Au₃Mg₄As(101̄0) slab [#166], film thickness 6.7 Å by r²SCAN → theoretical energy band gap 0.00 eV